DFT results

1. Si7Ge3Sn4 (space group Imm2), +1% axial strain in the [010] direction: PET-OMat-S (machine-learned potential) energy relative to the unstrained cell 0.765 meV/atom, uniaxial stress, positive in tension 0.966 GPa
2. SrBaTi2O6 (space group P4/mmm), +1% isotropic strain within the (001) plane: r²SCAN+D3(BJ) energy relative to the unstrained cell 2.830 meV/atom, mean in-plane stress, positive in tension 3.640 GPa
3. Sn2GeSiO8 (space group Cmmm), -1.2% axial strain in the [001] direction: DFT-PBEsol energy relative to the unstrained cell 1.652 meV/atom, uniaxial stress, positive in tension -4.203 GPa
4. TiTaCoAl (space group Pmmm), +2.25% shear strain between [001] and [100]: PET-OMat-S (machine-learned potential) energy relative to the unstrained cell 1.114 meV/atom, shear stress 1.033 GPa
5. Te-I, biaxially strained by -2.25% in the (0001) plane, cell otherwise fixed: vdW-DF2 (remark: doubtful: it relaxed to a cell whose proportions differ from the given one's by over 8%) energy relative to the unstrained cell 5.353 meV/atom, mean in-plane stress, positive in tension -0.979 GPa
6. W3MoSe4Te4 (space group Pmm2), -3% [001] uniaxial strain, lateral dimensions fixed: PET-OMat-S+D3(BJ) (machine-learned potential) energy relative to the unstrained cell 9.279 meV/atom, uniaxial stress, positive in tension -4.634 GPa
7. T-La2CuO4 (space group I4/mmm), +3% isotropic strain within the (001) plane: SevenNet-0 (machine-learned potential) energy relative to the unstrained cell 15.89 meV/atom, mean in-plane stress, positive in tension 5.665 GPa
8. calcite-type ZnCO3, -3% isotropic strain within the (10-10) plane: DFT-PBE energy relative to the unstrained cell 11.74 meV/atom
9. Al2NP (space group P3m1), +1% isotropic strain within the (0001) plane: AM05 energy relative to the unstrained cell 2.074 meV/atom, mean in-plane stress, positive in tension 2.243 GPa
10. WMo3Te8 (space group P-6m2), -3% axial strain in the [11-20] direction: rVV10 energy relative to the unstrained cell 8.684 meV/atom, uniaxial stress, positive in tension -3.615 GPa
11. SnGe9Si6 (space group P3m1), +1% axial strain in the [0001] direction: GFN1-xTB (tight binding) energy relative to the unstrained cell 0.897 meV/atom, uniaxial stress, positive in tension 1.185 GPa
12. YLuTa2O8 (space group C2), +2% axial strain in the [010] direction: MACE-MPA-0 (machine-learned potential) energy relative to the unstrained cell 2.826 meV/atom, uniaxial stress, positive in tension 3.613 GPa
13. MgCdSSe (space group R3m), -1.2% axial strain in the [0001] direction: PET-OMat-S (machine-learned potential) energy relative to the unstrained cell 0.677 meV/atom, uniaxial stress, positive in tension -0.700 GPa
14. AlGa3O6 (space group Cm), +2% biaxial strain in the (010) plane, other dimensions held: PET-OMAD-S (machine-learned potential) energy relative to the unstrained cell 10.26 meV/atom, mean in-plane stress, positive in tension 7.716 GPa
15. Ni3Au3Sn2 (space group Pm), biaxially strained by +1% in the (001) plane, cell otherwise fixed: DFT-PBE energy relative to the unstrained cell 2.867 meV/atom, mean in-plane stress, positive in tension 2.619 GPa
16. SnPbO3 (space group Amm2), -2.4% biaxial strain in the (001) plane: CHGNet 0.3.0 (machine-learned potential) energy relative to the unstrained cell 10.23 meV/atom, mean in-plane stress, positive in tension -5.065 GPa